Simulation summary

We ran r2SCAN on Pt2Sn5 (R-3m) and found that its λ_dip (reflectance) is 660 nm and its reflectance R(λ_dip) is 63 %.
We ran HSE06 on K2S2Tl (Cmc2_1) and found that its theoretical bandgap is 0.00 eV.
We ran r2SCAN on Al3B4O12Tb (R32) and found that its second-order elastic constant C11 is 417 GPa, its second-order elastic constant C12 is 214 GPa, its second-order elastic constant C13 is 100 GPa, its second-order elastic constant C33 is 274 GPa, its second-order elastic constant C44 is 75.3 GPa and its second-order elastic constant C14 is 25.5 GPa.
We ran r2SCAN on CoRu2Zr3 (P4/mmm) and found that its total magnetic moment per atom is 0.20 μ_B/atom.